Simulation summary

Within LDA on r²SCAN+rVV10 geometries, an m-HfO2 (110) slab in vacuum (P21/c, 8 cation layers) (double-sided HCl adsorption, 3 per side per 38 Å² cell) (remark: not checked against measurements) is found to have a surface energy γ (mean of both faces, relative to the crystal and free HCl at 0 K) of -0.48 J/m2, a relative energy (references: bulk monoclinic P21/c and free HCl, 0 K) of -143.1 meV per cation and a reaction energy per HCl taken up by the bare film (negative if exothermic) of -1.736 eV.